Q: What does r²SCAN+rVV10 give for the reaction C3H9OSi* + H2O → C3H10OSi + OH* at a full inhibitor layer of (dimethylamino)trimethylsilane (bound by SiMe3(NMe2) + H* → SiC3H9* + C2H7N; 2.5 per nm²) on OH-terminated disordered RuO2 layer on Ru(0001) at 3.8 OH/nm², modelling native ruthenium oxide (1.57 nm² periodic slab model) (remark: one patch of a glass that a learned potential made)?
A: The Bader charge of the reacting H atom at the transition state is 0.62 e.

Q: What does r²SCAN+rVV10 give for the reaction C4H7O2* + H2O → nPrCOOH + OH* at a full inhibitor layer of butanoic acid (bound by nPrCOOH + OH* → C4H7O2* + H2O; 5.0 per nm²) on amorphous HfO2 surface with an OH density of 6.7 nm⁻² (1.19 nm² periodic slab model) (remark: one patch of a glass that a learned potential made; the saddle covers only an earlier part of the step; the saddle may be that of another motion; the top comes before the co-reactant splits)?
A: The Bader charge of the reacting H atom at the transition state is 0.66 e.

Task: estimate the r²SCAN+rVV10 result for the reaction N-H* + Co(iPr-amd)2 → N-Co(iPr-amd)* + HiPr-amd (Co(iPr-amd)2 = bis(N,N'-diisopropylacetamidinato)cobalt) on amorphous Si3N4 with 4.3 NH2 and 4.3 NH per nm² (2.33 nm² cell) (remark: one patch of a glass that a learned potential made; the slab has a lower form).
Answer: Bader charge of the reacting H atom at the transition state 0.50 e and Bader charge of the reacting Co atom at the transition state 1.22 e

Task: estimate the r²SCAN+rVV10 result for the reaction O-H* + GaCl3 → O-GaCl2* + HCl at a full inhibitor layer of (dimethylamino)trimethylsilane (bound by SiMe3(NMe2) + H* → SiC3H9* + C2H7N; 2.8 per nm²), less one molecule per cell, on amorphous SiO2 surface with an OH density of 4.1 nm⁻² (1.45 nm² periodic slab model) (remark: one patch of a glass that a learned potential made; the slab has a lower form).
Answer: Bader charge of the reacting H atom at the transition state 0.53 e, Bader charge of the reacting Ga atom at the transition state 1.78 e and Bader charge of the reacting Cl atom at the transition state -0.60 e